Computed values

| Formula | Symmetry | Functional | Remark | Result |
|---|---|---|---|---|
| Ca2PtIn | Fm-3m | r2SCAN | - | crystallographic density Dx 6.77 g/cm³; formation energy with respect to competing phases 166 meV atom⁻¹; atomisation energy per atom 3.71 eV/atom; DOS at EF 0.52 per eV per atom |
| Sm2FeMoO6 | P2_1/c | r2SCAN+U | 4f moments left out | net spin moment 0.20 μB per atom |